Calculated properties

| Crystal | Symmetry | Theory | ΔHf [eV per atom] |
|---|---|---|---|
| Ag2CuAsO4 | #1 | PBEsol | -0.64 |
| Rb2Cu2ZrS4 | #12 | HSE06 | -1.24 |